DFT results

Calculations on CuAuO2 (space group P2_1/c) (temperature: 600, bands: hse06, carriers: holes, doping: 19) with r2SCAN's bands fitted to HSE06's (with spin-orbit coupling) yield a band gap of the bands used, in HSE06 with spin-orbit coupling of 1.19 eV.